Formula & System & Theory & Remark & Quadrupole coupling C_Q of ¹⁷O [MHz] \\
\hline
a-InZnO (In:Zn = 2:1) & O atom (bonded to 3 In and 1 Zn at 2.07 to 2.19 Å), defect-free, melt-quenched sample 6 & HSE06 on r2SCAN geometries & such values missed their lab check; a learned potential made the glass & 2.23 \\